First-principles data

According to PBEsol, a neutral N vacancy (site 4 of 4) in Zr4VCN4 [P1] (30-atom cell, from the pure elements) has a formation energy of 3.34 eV. At the HSE06+D3(BJ) level, a neutral In-on-Se antisite (next to 3 Bi and 3 In) in In2Bi2Se5 [P-3m1] (36-atom cell, from the pure elements) (remark: doubtful: it includes the strain energy of another functional's geometry) shows a formation energy of 1.67 eV. At the PET-MAD-S 1.6 (machine-learned potential) level, the (110) surface of Lu5Ir2 [C2/c] (11.6 Å film) shows a surface energy of 1.43 J/m2. According to PBEsol, the calcium wolframate(010) surface [P2/c, no. 13] (thickness t = 11.5 Å) has an electron affinity of 3.65 eV. At the LDA level, Pd2PtAu7Ag [Cm] shows a calculated band gap of 0.00 eV. According to r2SCAN, a neutral manganese vacancy (V_{Mn}) (site 2 of 2) in Mn3Rb2Se4 [Ibam, no. 72] (36-atom cell, chemical potentials of the pure elements) (remark: not the ground state) has a formation energy of 2.22 eV. According to rMS-RPBEl, W3Nb5 [Cmmm, no. 65] has a volume of 16.9 Å³/atom. According to r2SCAN, IrSbTe [P213, no. 198] has a lattice constant a of 6.447 Å. Measurements on IrSbTe (P213) find a = 6.397 Å (pyrite type, 298 K, ordered). According to HSE06, the Al2GeTe(110) surface [I-42d, no. 122] (thickness t = 6.3 Å) has a calculated smallest direct gap of 0.453 eV. At the vdW-DF-C09 level, a neutral native tellurium interstitial (Te_{i}) in CdPbSeTe [P1, no. 1] (36-atom cell, chemical potentials of the pure elements) (remark: doubtful: it includes the strain energy of another functional's geometry) shows a formation energy of 0.36 eV. According to LDA, Al3NiRu2U3 [P31m, no. 157] has a density of states within about 0.4 eV of the Fermi level of 1.861 states/eV per atom, a spin polarisation near the Fermi level of 38.94 % and a largest spin moment on one atom of 1.129 μB. At the r2SCAN level, a free-standing 2D crystal of VWS4 [Pmma, no. 51] (layer count 2) shows a work function of 6.01 eV. At the r2SCAN+D3(BJ)-ATM level, a sheet of BiSb3Se4Te2 [Cm] (2 layers) (remark: doubtful) shows an ionization energy of 5.51 eV. According to mBEEF, cadmium on the aluminum site (Cd_{Al}) (site 1 of 3) in Al5GaAs6 [C222, no. 21] (substituted fraction x = 1/10) has a calculated widest gap near the Fermi level of 1.650 eV and a calculated gap between filled and empty levels of 0.000 eV. According to PBEsol, a neutral In-on-Sb antisite (site 1 of 2) in In4GaAs2Sb3 [I-4m2] (30-atom cell, from the pure elements) has a formation energy of 1.28 eV. At the SevenNet-l3i5 (machine-learned potential) level, a neutral titanium-on-indium antisite (Ti_{In}) in InRhRuTi [F-43m, no. 216] (32-atom cell, chemical potentials of the pure elements) shows a formation energy of -1.39 eV. According to r2SCAN, a neutral zinc-on-aluminum antisite (Zn_{Al}) in Al3CrZn2O8 [R-3m, no. 166] (28 atoms per supercell) has a net spin moment of the cell of 5 μB and a largest spin moment on one atom of 2.260 μB. According to PBEsol, the (010) surface of VCoGe [Pnma] (3.6 Å film) has a density of states within about 0.2 eV of the Fermi level of 1.319 states/eV per atom. According to HSE06, the orthorhombic-I hafnium(IV) oxide(010) surface [Pbca, no. 61] (thickness t = 5.0 Å) has a calculated smallest direct gap of 5.406 eV. When bulk HfO2 (phase not stated) is measured, the smallest direct gap is 5.9 eV. According to r2SCAN, Rh4Sc4Y5 [I4/m, no. 87] has a volume of 22.8 Å³/atom. At the r2SCAN+D3(BJ)-ATM level, the Nb2TaTiN4(110) surface [P4mm, no. 99] (thickness t = 6.5 Å) shows a work function of 2.66 eV. According to PBEsol, PtAg4Cu3 [Pmmm] has a volume of 14.5 Å³/atom. At the r2SCAN+rVV10 level, a neutral Pd-on-Mg antisite in SrMgPdSi2 [I-4m2] (25-atom cell) shows a density of states within about 0.4 eV of the Fermi level of 0.379 states/eV per atom. At the HSE06 level, the (11-20) surface of MgLuAlO4 [R3m] (6.7 Å film) shows a surface energy of 1.15 J/m2.